Simulation summary

Compound  System  Theory  Remark  Relative energy with respect to AbA Bc stacking [meV per unit cell]  van der Waals gap (distance between facing atomic planes) [Å]  Potential step ΔV (upper minus lower vacuum) [mV]
bilayer of boron phosphide on WSSe (S-W-Se from the bottom) with its upper layer shifted 7/12 of the cell's long diagonal from AbA Ab stacking  sites lettered from the bottom, anions in capitals, strained to a common lattice, AbA Bc is at 1/3  r2SCAN+rVV10  not checked against measurements  36.95  3.730  801.8